Crystal, Space group, Case, Theory, Result
CsBa3GeCl3, Pm-3m, -, r2SCAN, computed band gap 0.00 eV
RbSc(SeO4)2, No. 147, -, HSE06, computed least direct gap 6.33 eV
Cd3Fe(SO4)4, No. 6, element: Fe, "PET-OMat, harmonic (on a structure that the potential relaxed and DFT didn't)", "lowest optical phonon at Γ (negative if imaginary) by a learned potential 45 cm⁻¹; highest phonon at Γ without the LO shift by a learned potential 1133 cm⁻¹; lowest phonon among the waves that double the cell (negative if imaginary) by a learned potential 41 cm⁻¹; most imaginary phonon (negative, or 0 if there is none) by a learned potential 0 cm⁻¹; top of the phonon spectrum by a learned potential 1181 cm⁻¹; mean phonon frequency by a learned potential 444 cm⁻¹"
Mo7O(P2O7)6, No. 8, -, r2SCAN, volume 13.6 Å³/atom